We ran r2SCAN+rVV10 on a surface O atom (bonded to Si, and to Si of the adsorbate; 0.1 Å above the adsorbate-free surface's top heavy atom) beside the adsorbed product of the step O-SiH2(NEt2)* + O3 → O-SiH(NEt2)(OOOH)* (earlier: SiH2(NEt2)2 binds at O-H and loses NEt2 as HNEt2) on α-cristobalite SiO2(101) with 4.9 single silanols per nm² (coverage 0.61 per nm²) (remark: the product may have lower forms) and found that its O–Si bond length is 1.62 Å and its surface–adsorbate O–Si bond length is 1.62 Å.